Calculations on the (110) surface of cubic ordered Ta0.5Nb0.5Re [Fm-3m] with r2SCAN yield a surface energy of 3.31 J m-2.
Calculations on the (10-14) surface of hexagonal YZnGe [P63/mmc] with r2SCAN yield a surface energy of 1.19 J m-2.
Calculations on the (061) surface of orthorhombic ScGe2 [Cmcm] with r2SCAN yield a surface energy of 1.01 J m-2.
Calculations on the (110) surface of sulvanite-type Cu3TaS4 [P-43m] with r2SCAN yield a surface energy of 0.65 J m-2.
Calculations on the (101) surface of monoclinic Ni3P2 [C2/m] (without spin polarization) with r2SCAN yield a surface energy of 0.84 J m-2.
Calculations on the (0001) surface of rhombohedral KSr2Ir [R-3m] (another termination) with r²SCAN+rVV10 yield a surface energy of 0.25 J m-2.
Calculations on the (11-28) surface of hexagonal YNiAs [P63/mmc] (without spin polarization) with PBEsol yield a surface energy of 1.43 J m-2.
With r²SCAN+rVV10, we obtain for the (100) surface of tetragonal BaPb4Se5 [I4/m] a surface energy of 0.44 J m-2.
With r2SCAN, we obtain for the (110) surface of tetragonal CuMnS2 [I-42d] a surface energy of 0.60 J m-2.
With r2SCAN, we obtain for the (210) surface of cubic Nb6IrSi [Pm-3] a surface energy of 2.45 J m-2.
Calculations on the (110) surface of orthorhombic GeTe [Cmc21] with r²SCAN+D4 yield a surface energy of 0.29 J m-2.
With r2SCAN, we obtain for the (101) surface of tetragonal CaIrSi3 [I4mm] a surface energy of 1.21 J m-2.
With r²SCAN+rVV10, we obtain for the (100) surface of Ag3Sn2Ge3P6 [I-43m] (remark: may be polar) a surface energy of 0.99 J m-2.
With r2SCAN, we obtain for the (101) surface of tetragonal Mg2InGa4 [I4/mmm] a surface energy of 0.73 J m-2.
Calculations on the (101) surface of orthorhombic Co3NiB2 [Pma2] with r2SCAN yield a surface energy of 2.67 J m-2.
Calculations on the (11-23) surface of hexagonal ordered MgHf0.5Zr1.5N3 [P63/mmc] with r2SCAN yield a surface energy of 2.66 J m-2.